gaseous MnBr was studied in PBE0-D3(BJ), where its energy of the broken-symmetry quintet relative to the septet equals 63.5 kJ/mol.